DFT results

Crystal & Space group & Case & Functional & Remark & Result \\
\hline
Si(110) with adsorbed H covering the rest of the surface & - & band of the Si-H stretch of SiH bonded to three Si (2 modes per cell) at the reacting site after the step SnH4(g) → SnH3* + H* (at two bonded surface atoms (bare Si and bare Si)), simulation cell of 1.3 nm² & r²SCAN+rVV10 & the product may have lower forms & harmonic wavenumber (intensity-weighted mean) 2155 cm-1; anharmonic wavenumber (Morse estimate) 2076 cm-1; harmonic wavenumber with D in place of H 1550 cm-1 \\
Ru(0001), with a quarter layer of O in hcp hollows (2×2) & - & band of the antisymmetric Ti-N stretch of N bonded to two C and Ti (mixed with the rock of CH3 bonded to N; one mode per cell) at the reacting site after the step Ti(NMe2)4 → Ti(NMe2)3* + NMe2*, simulation cell of 1.0 nm² & DFT (PBEsol) & such values missed their lab check in r2SCAN+rVV10; the product may have lower forms & harmonic wavenumber 546 cm-1 \\
hydroxylated α-Al2O3(0001), with 15.3 bridging OH per nm² & - & band of the O-H stretch of hydrogen-bonded OH bonded to two Al (one mode per cell) at the reacting site before the step Ru(dmbd)(CO)3 → Ru(dmbd)(CO)2* + CO (dmbd = 2,3-dimethylbutadiene), 1.4 nm² cell & DFT (PBEsol) & such values missed their lab check in r2SCAN+rVV10 & harmonic wavenumber 3403 cm-1 \\
4H-SiC & P6₃mc & F interstitial paired with a Mg-on-Si substitution, 4H polytype, charge 0, Cs symmetry, local vibrational mode: the 3rd highest of 6, in a phonon gap & r2SCAN meta-GGA & its lab check passed, but had no case like this & harmonic wavenumber 710 cm-1; harmonic wavenumber (²⁶Mg in place of ²⁴Mg at the defect's Mg) 707 cm-1 \\